Simulation summary

strained cells' levels (r2SCAN, without spin-orbit coupling) run on Ge1 S1 Se1 Sn1 in #26, temperature: 900, bands: hse06, carriers: holes, doping: 19 finished: holes' deformation potential = 3.2 eV
strained cells' levels (r2SCAN, without spin-orbit coupling) run on Ag1 As2 Au1 Te2 in #2 finished: holes' deformation potential = 2.5 eV
strained cells' levels (r2SCAN, without spin-orbit coupling) run on Bi1 Te3 Y1 in #70, temperature: 600, bands: hse06, carriers: holes, doping: 19 finished: holes' deformation potential = 1.6 eV
strained cells' levels (r2SCAN, without spin-orbit coupling) run on Sn2As3P in Imm2, temperature: 900, bands: hse06, carriers: holes, doping: 19 finished: holes' deformation potential = 1.2 eV
strained cells' levels (r2SCAN, without spin-orbit coupling) run on As10 Cs3 In13 in #160, temperature: 600, bands: hse06, carriers: holes, doping: 19 finished: holes' deformation potential = 0.8 eV
strained cells' levels (r2SCAN, without spin-orbit coupling) run on Au3 Bi4 La3 in #220, temperature: 900, bands: hse06, carriers: holes, doping: 19 finished: holes' deformation potential = 1.0 eV
strained cells' levels (r2SCAN, without spin-orbit coupling) run on Ag2 Ga1 In1 Te4 in #82, temperature: 600, bands: hse06, carriers: holes, doping: 19 finished: holes' deformation potential = 2.7 eV
strained cells' levels (r2SCAN, without spin-orbit coupling) run on Cu2WO4 in P-1 finished: holes' deformation potential = 2.3 eV